Crystal, Symmetry, Case, Functional, Density of electronic states g(E) within roughly 0.4 eV on either side of the Fermi level [states/eV per atom], Spin polarisation of the electronic states near the Fermi level [%], Highest spin magnetic moment among all atomic sites [μ_B]
Co₄Pt₂Cu₃Ni₃, No. 25, 1 + 1 superlattice, PBEsol, 1.123, -62.02, 1.769